Q: What does PBEsol+D3 give for triclinic SnSiS<sub>2</sub>Se<sub>2</sub> in P1, #1 (remark: doubtful: it includes the strain energy of another functional's geometry)?
A: The ΔE<sub>mix</sub> vs. P1 SiSSe and P1 SnSSe is -13.56 meV/atom.